DFT results

Task: estimate the r2SCAN result for the (301) surface of Al8Si [I4/mmm].
Answer: ΔE_Cl* (r2SCAN) -1.278 eV

Task: estimate the r2SCAN result for a (001) slab of B4 Ni5 Pr2 [C2/m, no. 12].
Answer: ΔE_Cl* (r2SCAN) -2.932 eV

Q: What does r2SCAN give for a (10-10) slab of MAX-phase Ti2GaN?
A: The ΔE_Cl* (r2SCAN) is -2.169 eV.

Q: What does r2SCAN give for Ti3N2 [R-3c] (remark: −2.95 eV on another face)?
A: The ΔE_Cl* (r2SCAN) is -3.23 eV.